First-principles data

amorphous InGaZnO4, O atom (bonded to 1 In, 2 Ga and 1 Zn at 1.86 to 2.29 Å), defect-free, quenched sample 5 / r²SCAN with semicore states (remark: such values missed their lab check; a learned potential made the glass) / ¹⁷O C_Q: -3.32 MHz